{"compound": "bare W(110) against amorphous Si3N4 having 4.3 NH2 and 4.3 NH sites per nm²", "system": "initial uptake of MoCl5 after the inhibitor (dimethylamino)trimethylsilane (100 Pa; a full layer wherever it stays), precursor partial pressure 10 Pa", "method": "transition-state theory on r2SCAN+rVV10 (no better than guessing on published processes)", "remark": "this method missed its lab check on sticking probabilities; first steps on ideal surfaces, not a film's selectivity; one patch of a glass that a learned potential made; the slab has a lower form; this approach missed its lab check on selectivity; uptake on Si3N4 may be too high; uptake on W(110) may be too high", "log10 of the uptake rate on W(110) over that on Si3N4 (250 °C)": 0.0, "log10 of the uptake rate on W(110) over that on Si3N4 (400 °C)": 0.1, "log10 of the uptake rate on W(110) over that on Si3N4 (550 °C)": 0.5}